DFT results

| crystal | symmetry | system | method | remark | substitution energy [eV] |
|---|---|---|---|---|---|
| YNi5 | P6/mmm | Sr substituting for Y, 1 in 6 | MACE-MPA-0 (machine-learned potential) | - | 1.82 |
| rutile RhO₂ | - | F at the O position (F_O), 1 out of 16 | optB88-vdW | doubtful: it includes the strain energy of another functional's geometry | -0.62 |
| GaAlP2 | R3m | N substituting for P (next to 3 Al and 1 P), 1 in 14 | DFT (PBE) | - | 0.25 |
| 2H-SiC | - | B at the C position (B_C), 1 out of 18 | SevenNet-0 (machine-learned potential) | - | 1.64 |
| Ga₄Al₄As₃Sb₅ | #1 | P at the Sb position (P_Sb) (site 5 of 5), 1 out of 10 | DFT (PBEsol) | doubtful: it includes the strain energy of another functional's geometry | -0.75 |
| α-Rh₂As | - | Sn at the As position (Sn_As), 1 out of 8 | DFT (PBEsol) | - | 1.08 |
| Hf₂ZrSe₆ | #164 | P at the Se position (P_Se) (site 1 of 3), 1 out of 24 | PBE+D3(BJ) | - | 1.77 |
| In₂Ga₂SSe₃ | #156 | Ge at the Ga position (Ge_Ga) (next to 1 Ga and 3 Se), 1 out of 8 | DFT-LDA | doubtful: it includes the strain energy of another functional's geometry | 1.46 |
| Hf₂CN | #166 | Zr at the Hf position (Zr_Hf), 1 out of 14 | PET-OMAD-S (machine-learned potential) | - | 0.07 |
| In₄PAs₃ | #160 | C at the As position (C_As) (site 1 of 3), 1 out of 12 | PBE+D3(BJ) | doubtful: it includes the strain energy of another functional's geometry | 3.18 |
| Ge₅Si₃ | #156 | As at the Ge position (As_Ge) (site 2 of 5), 1 out of 20 | DFT (PBEsol) | - | 0.42 |
| ZnCd3Se2Te2 | P3m1 | In substituting for Cd (next to 4 Te), 1 in 12 | PET-MAD-S 1.6+D3(BJ) (machine-learned potential) | - | 0.23 |
| Na₂AlInSi₄O₁₂ | #5 | Li at the Na position (Li_Na) (site 2 of 2), 1 out of 4 | DFT (PBE) | - | -0.16 |
| ScSbSeTe₂ | - | Pb at the Sb position (Pb_Sb) in a sheet, 1 out of 7 | r2SCAN meta-GGA | doubtful | -0.84 |
| cristobalite-like BPO₄ | - | Si at the B position (Si_B), 1 out of 5 | vdW-DF-cx | doubtful: it includes the strain energy of another functional's geometry | 3.66 |
| Ru₄GeSi₃ | #146 | In at the Ge position (In_Ge), 1 out of 4 | revTPSS | doubtful: it includes the strain energy of another functional's geometry | 1.76 |